Task: estimate the r2SCAN+D4 result for AuBi4Te2 [R3m].
Answer: theoretical density 9.86 g/cm3 and density of states at the Fermi level 0.479 per eV per atom

Task: estimate the r2SCAN result for Ba8Ta16O24(PTeO3)(PO4)15 [R3, #146].
Answer: theoretical density 5.48 g/cm3, energy above the lowest-energy combination of other phases 13 meV atom⁻¹ and cohesion energy 6.42 eV/atom